Calculated properties

The band of the scissor of PH2 bonded to Si (one mode per cell) at the reacting site after the step PH3(g) → PH2* + H* (at the two atoms of one dimer (bare Si and bare Si)) on clean (2 × 1) Si(001) surface (2.4 nm² cell) was studied in PBEsol (remark: not checked against measurements; the product may have lower forms; rough, from few k-points), where its IR intensity per cell summed over both in-plane directions equals 32 km/mol.
The band of the O-H stretch of weakly hydrogen-bonded OH bonded to Si (3 modes per cell) at the reacting site before the step O-H* + Si(nPr)(OMe)3 → O-Si(nPr)(OMe)2* + MeOH on α-cristobalite SiO2(101) surface with 4.9 single silanol groups per nm² (1.6 nm² cell) was studied in PBEsol (remark: not checked against measurements; rough, from few k-points), where its IR intensity per cell summed over both in-plane directions equals 1600 km/mol.